First-principles data

the gas-phase reaction ZrF4(SMe2) → ZrF4 + Me2S by PBE0-D3(BJ) -> Zr-S bond distance to the departing ligand in the reactant complex 2.852 Å, total Wiberg-Mayer bond order to the dissociating ligand 0.30, relaxed force constant of the dissociating bond 51 N/m, sum of Bader atomic charges over the leaving ligand in the reactant 0.10 e, unrelaxed electronic dissociation energy 93 kJ mol⁻¹